First-principles data

| crystal | system | theory | remark | result |
|---|---|---|---|---|
| hydroxylated monoclinic ZrO2(-111), with 4.5 bridging OH per nm² | reaction C4H9S* → C4H8 + S* + H* at a full inhibitor layer of butanethiol (bound by BuSH + OH* → C4H9S* + H2O; 3.0 per nm²), 1.33 nm² cell | ωB97M-V//r²SCAN+rVV10 | r2SCAN+rVV10 missed its lab check on layers' densities and losses | activation energy (E_act) 2.53 eV; reaction energy excluding product desorption 1.65 eV; energy of reaction to the separated products 2.36 eV; byproduct desorption energy, E_des 0.71 eV |
| low-density a-InGaZnO4 model with ρ = 5.53 g·cm⁻³ | In atom (neighbours O at 2.10, 2.11, 2.12, 2.12 and 2.30 Å; nearest metal Zn at 2.93 Å), defect-free, melt-quenched sample 7 | LAK ΔSCF on r²SCAN geometries | not checked against measurements; a learned potential made the glass | In 3d core-level binding energy shift relative to the In average in the defect-free film 0.31 eV |
| gas-phase reaction BH2(NHMe) → BH3 + HN=CH2 | - | CCSD(T)//PBE0-D3(BJ) | not checked against measurements | 298 K reaction enthalpy 260.6 kJ/mol |
| amorphous WO3 with 4.1 OH/nm² (model of the native oxide on W) | reaction O-H* + MoO2Br2 → O-MoO2Br* + HBr, 1.46 nm² periodic slab model | rev-vdW-DF2//r²SCAN+rVV10 | r2SCAN+rVV10 missed its lab check on barriers; one patch of a glass that a learned potential made | activation energy from the adsorbed state 0.63 eV; transition-state level, with the zero of energy at the separated reactants 0.05 eV |